Computed values

We ran HSE06 ΔSCF on r2SCAN+rVV10 geometries on a C atom (in C4H10N; bonded to 2 H, N and C; one of 2 alike) of reacted SiH3(NEt2) (split into SiH3 (on Si) and C4H10N (on Si)) on adsorbate-free Si(100) with buckled Si-Si dimers in a p(2×2) arrangement (surface coverage 0.85 nm⁻²) (remark: its lab check passed, but had no case like this; other products may be lower) and found that its E_B(C 1s) (adsorbate-free surface E_vac = 0, calibrated to one experimental line) is 290.57 eV.
We ran r2SCAN ΔSCF on r2SCAN+rVV10 geometries on a C atom (in CO; bonded to O, and to Ru of the surface) of reacted COS (split into CO (on Ru) and S (on Ru)) on Ru(0001), with a quarter layer of O in hcp hollows (2×2) (coverage 0.99 per nm²) (remark: its lab check passed, but had no case like this; other products may be lower) and found that its binding energy of the C 1s photoemission line (zero at the Fermi level, calibrated using one measured line) is 285.58 eV.